First-principles data

Calculations on Hf in OFF-type silica with 0 Ge with PBE-D4 yield a binding of CH3CN of 90.3 kJ/mol, a density of 1.74 g/cm³ and a largest sphere that passes of 6.0 Å.